crystal, system, method, result
atomic Cl adsorbed on Si-terminated tetragonal WSi2(112) precovered with 4.8 CH3 per nm², 1.24 nm² of surface per periodic cell, rev-vdW-DF2, shortest bond from adsorbate Cl to surface Si 2.21 Å
atomic Cl adsorbed on Co/Si-terminated CoSi(100) precovered with 2.6 acac per nm², "1.56 nm² cell, acac: acetylacetonate", rev-vdW-DF2, shortest bond from adsorbate Cl to surface Si 2.29 Å; shortest bond from adsorbate Cl to surface Co 2.42 Å
atomic Cl adsorbed on Si-terminated CoSi2(111) precovered with 1.3 iPr-amd per nm², "1.49 nm² cell, iPr-amd: N,N'-diisopropylacetamidinate", rev-vdW-DF2, shortest bond from adsorbate Cl to surface Si 2.18 Å